Formula & Symmetry & System & Theory & Remark & A$_{iso}$(¹⁸³W) [MHz] \\
\hline
InGaZnO4 & P2/m & W on In's site next to a vacancy of Zn, Ga and Zn ordered in rows, charge +2, spin 1/2, on the In site with 6 O at a mean 2.19 Å, about C1 symmetry, nucleus: W with 7 O at 1.80 to 2.38 Å, part of the defect, 4.26 Å from the atom with the most spin & DD-PBE0 on HSE06 geometries & transition-metal guests' couplings missed their lab check; not fully relaxed; the PAW potential made test molecules' isotropic parts too large; the isotropic part lacks core polarization & -0.08 \\
rutile TiO$_2$ & P4$_2$/mnm & W dopant on a Ti site (W$_{\mathrm{Ti}}$), charge +1, spin 1/2, about D2h symmetry, nucleus: W with 6 O at 1.91 to 1.98 Å, part of the defect and with the most spin & DD-PBE0 on HSE06 geometries & transition-metal guests' couplings missed their lab check; much of the isotropic part may be the PAW potential's error; the PAW potential made test molecules' isotropic parts too large; the orbital term is left out, and may be large; the isotropic part lacks core polarization & -90.2 \\
4H-SiC & - & W dopant on a Si site (W$_{\mathrm{Si}}$), 4H polytype, charge +1, spin 1/2, on the quasi-cubic site of Si, about Cs symmetry, nucleus: W with 4 C at 1.98 to 2.01 Å, part of the defect and with the most spin & HSE06 & transition-metal guests' couplings missed their lab check; much of the isotropic part may be the PAW potential's error; the PAW potential made test molecules' isotropic parts too large; the orbital term is left out, and may be large; the isotropic part lacks core polarization; in a test radical the isotropic part was over 25% off the all-electron value & -92.0 \\
GaN & - & W interstitial (W$_{\mathrm{i}}$), charge +3, spin 1/2, about Cs symmetry, nucleus: W with 5 N at 1.97 to 2.49 Å and 1 Ga at 2.40 Å, part of the defect and with the most spin & PBEsol on HSE06 geometries & transition-metal guests' couplings missed their lab check; much of the isotropic part may be the PAW potential's error; the PAW potential made test molecules' isotropic parts too large; the orbital term is left out, and may be large; the isotropic part lacks core polarization & -90.1 \\